First-principles data

| Compound | Symmetry | Method | Remark | Conduction-band effective mass [m₀] |
|---|---|---|---|---|
| Al2Si2SO5 | Cm | PBEsol | doubtful | 1.27 |
| CsLaPbF6 | P3 | TASK | doubtful | 7.14 |
| ordered Ge0.7Si0.3 | R3m | optB86b-vdW | - | 0.21 |
| K4ZnSb2 | R-3m | AK13 | - | 3.68 |
| PbTa2O6 | C2/m | vdW-DF2 | - | 1.13 |
| ordered Mg0.25Zn0.75SiAs2 | P1 | LDA | - | 0.09 |
| Fr2KSbH2F4 | I4/mmm | r2SCAN+D4 | - | 0.73 |
| ScTlSSe | P-6m2 | PBEsol | doubtful | 1.05 |
| BaHfAs2O8 | C2/m | r2SCAN | doubtful | 0.50 |
| Tl2AlH5 | P4/mmm | LDA | - | 0.21 |
| ordered Mg0.25Hg0.75S0.5Se0.5 | Fmm2 | r2SCAN | - | 0.07 |
| BeZn2CdSe4 | P-42m | r2SCAN+D4 | - | 0.16 |
| Ga2STe2 | Cc | GAM | - | 0.21 |
| Ca2CdI6 | C2/m | HSE06+D3(BJ) | - | 0.34 |
| Sc2AlN3 | Pmmm | r2SCAN | - | 0.28 |
| MgTiRhAl | F-43m | r2SCAN | - | 1.38 |